DFT results

Calculations on Y2PdZnAl4 (Amm2) with PBEsol+DMFT yield a maximum long-time d-shell magnetic moment in the paramagnetic phase of 0.010 μB, a largest instantaneous d-electron local moment of 0.756 μB and a quasiparticle mass enhancement 1/Z of 1.002.